Simulation summary

TiMoC (P3m1), neutral Mo vacancy, 27-atom cell by GGA-PBEsol => density of electronic states g(E) within roughly 0.4 eV on either side of the Fermi level 0.626 states/eV per atom
ScInO3 (R3c) by MACE-MPA-0 (machine-learned potential) => C44 70.88 GPa